Simulation summary

Formula  Symmetry  Theory  Result
La2ZnRhO6  R-3  DFT-r2SCAN  Bader partial charge averaged over La sites 2.16 e; Bader partial charge averaged over Zn sites 1.40 e; Bader partial charge averaged over Rh sites 1.57 e; Bader partial charge averaged over O sites -1.21 e
cubic Cs2NaYbCl6  Fm-3m  r²SCAN+rVV10  Bader partial charge averaged over Cs sites 0.88 e; Bader partial charge averaged over Na sites 0.88 e; Bader partial charge averaged over Yb sites 2.06 e; Bader partial charge averaged over Cl sites -0.78 e
Ho2CoGe2  C2/m  DFT-r2SCAN  Bader partial charge averaged over Ho sites 1.48 e; Bader partial charge averaged over Co sites -0.51 e; Bader partial charge averaged over Ge sites -1.22 e
MgCoSi2O6 orthopyroxene  -  r²SCAN+U  Bader partial charge averaged over Mg sites 1.77 e; Bader partial charge averaged over Co sites 1.43 e; Bader partial charge averaged over Si sites 3.32 e; Bader partial charge averaged over O sites -1.64 e
orthorhombic Ca2Zn5Ga  Cmcm  DFT-r2SCAN  Bader partial charge averaged over Ca sites 1.37 e; Bader partial charge averaged over Zn sites -0.38 e; Bader partial charge averaged over Ga sites -0.85 e
rhombohedral SrCa8Sb6  R-3  r²SCAN+rVV10  Bader partial charge averaged over Sr sites 1.41 e; Bader partial charge averaged over Ca sites 1.40 e; Bader partial charge averaged over Sb sites -2.10 e
hexagonal LaRu3Ga2  P6/mmm  DFT-r2SCAN  Bader partial charge averaged over La sites 1.55 e; Bader partial charge averaged over Ru sites -0.58 e; Bader partial charge averaged over Ga sites 0.10 e
hexagonal In2O3 (indium oxide)  P6_3/mmc  DFT-r2SCAN  Bader partial charge averaged over In sites 1.94 e; Bader partial charge averaged over O sites -1.30 e
tetragonal Pd3PtCu12  P4/mmm  DFT-r2SCAN  Bader partial charge averaged over Pd sites -0.40 e; Bader partial charge averaged over Pt sites -0.69 e; Bader partial charge averaged over Cu sites 0.16 e
monoclinic MgNiSi2O6  C2/c  r²SCAN+U  Bader partial charge averaged over Mg sites 1.78 e; Bader partial charge averaged over Ni sites 1.38 e; Bader partial charge averaged over Si sites 3.31 e; Bader partial charge averaged over O sites -1.63 e
VFe4Pt  F-43m  DFT-r2SCAN  Bader partial charge averaged over V sites 1.10 e; Bader partial charge averaged over Fe sites 0.02 e; Bader partial charge averaged over Pt sites -1.18 e
tetragonal Ba5Gd8Zn4O21  I4/m  DFT-r2SCAN  Bader partial charge averaged over Ba sites 1.54 e; Bader partial charge averaged over Gd sites 2.09 e; Bader partial charge averaged over Zn sites 1.23 e; Bader partial charge averaged over O sites -1.40 e
rhombohedral MnGa  R-3m  DFT-r2SCAN  Bader partial charge averaged over Mn sites 0.27 e; Bader partial charge averaged over Ga sites -0.27 e
rhombohedral ZnNiO2  R-3m  r²SCAN+U  Bader partial charge averaged over Zn sites 1.35 e; Bader partial charge averaged over Ni sites 1.29 e; Bader partial charge averaged over O sites -1.32 e
orthorhombic YPtGe  Imm2  DFT-r2SCAN  Bader partial charge averaged over Y sites 1.78 e; Bader partial charge averaged over Pt sites -1.50 e; Bader partial charge averaged over Ge sites -0.28 e
tetragonal Nb5Ga2Sb  I4/mcm  DFT-r2SCAN  Bader partial charge averaged over Nb sites 0.66 e; Bader partial charge averaged over Ga sites -0.99 e; Bader partial charge averaged over Sb sites -1.30 e
La2Mn2Ge2N  C2/m  DFT-r2SCAN  Bader partial charge averaged over La sites 1.56 e; Bader partial charge averaged over Mn sites 0.61 e; Bader partial charge averaged over Ge sites -1.32 e; Bader partial charge averaged over N sites -1.70 e
Eu2SnS4  Pbam  r²SCAN+rVV10  Bader partial charge averaged over Eu sites 1.58 e; Bader partial charge averaged over Sn sites 1.53 e; Bader partial charge averaged over S sites -1.17 e
dellaite (Ca6Si3O11(OH)2)  -  DFT-r2SCAN  Bader partial charge averaged over Ca sites 1.62 e; Bader partial charge averaged over H sites 0.53 e; Bader partial charge averaged over Si sites 3.31 e; Bader partial charge averaged over O sites -1.59 e
tetragonal Cu2PdGeS4  I-42m  DFT-r2SCAN  Bader partial charge averaged over Cu sites 0.60 e; Bader partial charge averaged over Pd sites 0.32 e; Bader partial charge averaged over Ge sites 1.33 e; Bader partial charge averaged over S sites -0.71 e
tetragonal Hf4CoGe  P4/mcc  DFT-r2SCAN  Bader partial charge averaged over Hf sites 0.88 e; Bader partial charge averaged over Co sites -1.95 e; Bader partial charge averaged over Ge sites -1.57 e
RbYbO2  R-3m  DFT-r2SCAN  Bader partial charge averaged over Rb sites 0.81 e; Bader partial charge averaged over Yb sites 2.08 e; Bader partial charge averaged over O sites -1.44 e
monoclinic MnPd4Bi  C2/m  DFT-r2SCAN  Bader partial charge averaged over Mn sites 0.91 e; Bader partial charge averaged over Pd sites -0.35 e; Bader partial charge averaged over Bi sites 0.49 e
C7H3AgN2O2S  P21/c  r²SCAN+rVV10  Bader partial charge averaged over Ag sites 0.68 e; Bader partial charge averaged over C sites 0.27 e; Bader partial charge averaged over O sites -1.24 e; Bader partial charge averaged over N sites -0.57 e; Bader partial charge averaged over H sites 0.11 e; Bader partial charge averaged over S sites 0.72 e